Calculated properties

Within PBEsol, trigonal GeSiO₄ (P321) ((0001) in-plane biaxial strain of -2%) is found to have a calculated band gap of 3.90 eV.
rhombohedral SnSi₃ (R3) (in the unit cell of GeSi₃) was studied in PBEsol (remark: doubtful: the gap is so narrow that the bands may be crossed or inverted), where its calculated band gap equals 0.03 eV.
Within PBEsol, anatase-type ZrO₂ ((001) in-plane biaxial strain of -1%) is found to have a strain normal to the (001) plane of 1.349 %.
Within PBE, tetragonal ScGeSbTe₄ (I4̄m2) ((001) in-plane biaxial strain of -1.5%) is found to have a lattice constant a of 5.943 Å, a lattice constant c of 11.95 Å, a density of 5.901 g/cm³, a mean distance to the nearest neighbour of 2.947 Å, a shortest distance from Sc to its first shell of neighbours of 2.913 Å and a longest distance from Sc to its first shell of neighbours of 2.972 Å.
rhombohedral LaAgO₂ (R3̄m) (in the unit cell of LuAgO₂) was studied in r2SCAN, where its hole mass (harmonic mean over directions) equals 0.597 m_e.
Within MACE-MPA-0 (machine-learned potential), W5Ge4Si6 (Cm) (-2% biaxial strain in the (001) plane) is found to have a volume of 13.8 Å³/atom.
Within PBEsol, Te2PbO6 (P21/c) is found to have a calculated smallest direct gap of 1.892 eV.
tetragonal Sr₂MgWO₆ (P4/mbm) was studied in PBEsol, where its volume equals 12.6 Å³/atom.
Within r2SCAN, trigonal Ba₃ZrHf₂O₉ (P3̄m1) (remark: doubtful) is found to have a hole mass (harmonic mean over directions) of 1.281 m_e.
Within PBEsol, monoclinic V₆O₇F₅ (C2) is found to have a density of states within about 0.4 eV of the Fermi level of 0.444 states/eV per atom, a spin polarisation near the Fermi level of 95.71 %, a largest spin moment on one atom of 1.523 μB and an energy relative to the Amm2 order with 62% unlike pairs of -63.19 meV/atom.
In2GaAlN4 (Aem2) was studied in PW91, where its calculated band gap equals 0.79 eV.
Experimentally, BiFeO3 (perovskite) has a saturation moment per atom of 0.01 μB (in a saturating field, 5 K, weak ferromagnetism of canted antiferromagnet, epitaxial film, SQUID magnetometry). Within revTPSS, BiFeO3 (R3m) is found to have a net magnetic moment of 0.68 μB/atom.